Calculated properties

GeSb2Se2Te2 (R3m), neutral Te vacancy (3-fold site), supercell size: 28 atoms / LDA / computed E_LUMO − E_HOMO 0.000 eV
ordered Ge0.875Si0.125 (P3m1), Mn atom occupying a Si lattice site, 1/4 substitution / HSE06 / computed E_LUMO − E_HOMO 0.000 eV / total spin moment ms of the cell 3 μ_B / maximum atom-resolved spin moment 3.866 μ_B
CdIn2O4 (Imma) / revPBE+D3(BJ) / computed E_LUMO − E_HOMO 0.169 eV
lithium cadmium zinc phosphide (Li2CdZnP2) (R3m), neutral P vacancy (next to 1 Cd, 4 Li and 3 Zn), supercell size: 24 atoms / LDA / computed E_LUMO − E_HOMO 0.000 eV